Calculated properties

We ran HSE on rhombohedral Al4 As7 Ga1 In2 (R3m) and found that its calculated maximum bandgap in the neighbourhood of the Fermi energy is 1.345 eV and its calculated HOMO-LUMO energy gap ΔEHL is 1.345 eV.
When monoclinic Ac1 Rb2 Se4 Y1 (P2/m) is calculated with DD-PBE0, the calculated maximum bandgap in the neighbourhood of the Fermi energy is 3.360 eV and the calculated HOMO-LUMO energy gap ΔEHL is 3.360 eV.
When hexagonal Cu1 Gd1 O2 (P63/mmc) is calculated with r²SCAN, the calculated maximum bandgap in the neighbourhood of the Fermi energy is 2.748 eV and the calculated HOMO-LUMO energy gap ΔEHL is 2.748 eV.
When a lithium substitutional (6-fold site) in α-boron (R-3m) (1-in-48 replacement) is calculated with HSE, the calculated maximum bandgap in the neighbourhood of the Fermi energy is 0.798 eV and the calculated HOMO-LUMO energy gap ΔEHL is 0.798 eV. In the lab, undoped B (phase not stated) shows a band gap of 1.6 eV (298 K, indirect).
We ran TM on a neutral aluminum-site vacancy (site 3 of 4) in triclinic Al4 As1 In2 Sb5 (P1) (24-atom host supercell) and found that its calculated maximum bandgap in the neighbourhood of the Fermi energy is 0.243 eV and its calculated HOMO-LUMO energy gap ΔEHL is 0.000 eV.
When orthorhombic Al1 Cu1 Se1 Te1 (I212121) is calculated with vdW-DF3-opt2, the calculated maximum bandgap in the neighbourhood of the Fermi energy is 0.741 eV and the calculated HOMO-LUMO energy gap ΔEHL is 0.741 eV.
We ran GW (G0W0@r2SCAN) on Au substituting for Si in SiO2 (P6322) (1 in 12) and found that its calculated maximum bandgap in the neighbourhood of the Fermi energy is 3.088 eV and its calculated HOMO-LUMO energy gap ΔEHL is 3.051 eV. As measured, undoped SiO2 (quartz, P3121) has a band gap of 9.0 eV (approximate).
When tin-site niobium in stannite Cu2HgSnSe4 (I-42m) (1-in-4 replacement) is calculated with HSE, the calculated maximum bandgap in the neighbourhood of the Fermi energy is 0.463 eV. When undoped Cu2HgSnSe4 (tetragonal, I-42m) is measured, the band gap is 0.17 eV.
We ran r2SCAN+rVV10 on rhombohedral Mg3 Mo1 O6 (R-3) and found that its calculated maximum bandgap in the neighbourhood of the Fermi energy is 2.911 eV and its calculated HOMO-LUMO energy gap ΔEHL is 2.911 eV.
When Cl substituting for F in Sr2CN2F2 (P-3m1) (1 in 8) is calculated with DD-PBE0, the calculated maximum bandgap in the neighbourhood of the Fermi energy is 6.726 eV and the calculated HOMO-LUMO energy gap ΔEHL is 6.726 eV.
We ran revPBE0 on neutral antisite tin on the cadmium sublattice in monoclinic Br6 Cd2 Sn1 (C2/m) (36-atom host supercell) and found that its calculated maximum bandgap in the neighbourhood of the Fermi energy is 4.000 eV and its calculated HOMO-LUMO energy gap ΔEHL is 4.000 eV.
When rhombohedral ordered Cd0.25Hg0.75Te (R3m) is calculated with HISS, the calculated maximum bandgap in the neighbourhood of the Fermi energy is 0.473 eV and the calculated HOMO-LUMO energy gap ΔEHL is 0.473 eV.